{"formula": "SrLaPdAu", "sg": "Amm2", "xc": "r2SCAN", "colour CIELAB (L*)": 73, "colour CIELAB (a*)": -2, "colour CIELAB (b*)": 1, "colour CIELAB (C*)": 3}
{"formula": "C11H16N2O2S", "sg": "P-1, #2", "xc": "r2SCAN+rVV10", "electron effective mass [m_e]": 4.60}
{"formula": "Cs2TaI2Br4", "sg": "I4/mmm, #139", "xc": "HSE06", "calculated least direct gap [eV]": 1.03}
{"formula": "Sr6Ru3O14", "sg": "P3, #143", "xc": "HSE06", "electron mass in the lightest direction [m_e]": 5.8, "electron density of states mass [m_e]": 8.2, "effective density of conduction states at 300 K [per cm³]": 5.8e+20, "hole mass [m_e]": 40, "hole mass in the lightest direction [m_e]": 18, "hole density of states mass [m_e]": 11}